We ran r2SCAN on the lithium bismuth niobium oxide LiBi₄Nb₃O₁₄ in C2/c, monoclinic and found that its ΔE(VB1–VB2) is 0.00 eV. We ran r2SCAN+rVV10 on the potassium silver magnesium chloride K₂Ag₂MgCl₆ in R-3m, rhombohedral and found that its ΔE(VB1–VB2) is 0.00 eV. When the Cs-Rb-Bi compound CsRbBi in R3m, rhombohedral is calculated with r2SCAN+rVV10, the ΔE(VB1–VB2) is 0.00 eV. When Li3As in P63/mmc is calculated with r2SCAN, the ΔE(VB1–VB2) is 0.00 eV.